Formula & Symmetry & System & Method & Remark & Result & experiment \\
\hline
cubic InN(110) surface & F-43m, no. 216 & 5.3-Å-thick slab & GGA-PBE & - & electron affinity 4.56 eV & InN (P63mc): electron affinity 5.7 eV \\
hawleyite (CdS) & - & (110) face, 6.2-Å-thick slab & HSE & - & electron affinity 3.68 eV & CdS (P63mc): electron affinity 4.5 eV (approximate value) \\
monoclinic Ge7Si3 & Cm, no. 8 & - & PW91 & - & calculated widest gap near the Fermi level 0.492 eV; calculated gap between filled and empty levels 0.492 eV & - \\
rhombohedral InAlS3 & R3c, no. 161 & phosphorus replacing sulfur, 1/18 substitution & DFT-LDA & doubtful: it includes the strain energy of another functional's geometry & substitution energy 2.41 eV & - \\
rhombohedral SnCdTe2(11-20) surface & R-3m, no. 166 & 4.3-Å-thick slab & DFT-LDA & - & calculated band gap 0.72 eV & - \\
orthorhombic In2Ga2Sb3P & Fmm2, no. 42 & - & GGA-PBEsol & - & density 5.467 g/cm³; mean distance to the nearest neighbour 2.543 Å; lattice constant a 8.644 Å; lattice constant b 8.720 Å; lattice constant c 12.34 Å; mean distance from Sb to its 4 nearest neighbours 2.730 Å & - \\
cubic Cd4SeS3 & P-43m, no. 215 & - & GGA-PBE & - & volume 27.1 Å³ per atom & - \\
Pb2ZrTiO6 & I4mm & Ta substituting for Zr, 1 in 4 & GGA-PBE & doubtful & net spin moment of the cell 0.481 μB; largest spin moment on one atom 0.215 μB & - \\